Computed values

Ag2SnSTe2 [P3m1, No. 156] by r2SCAN meta-GGA (remark: without LO-TO splitting) -> highest zone-center phonon frequency 197 cm⁻¹
CsRbScInO4 [P2/m, No. 10] by r2SCAN+D3(BJ) -> formation energy -2.3 eV per atom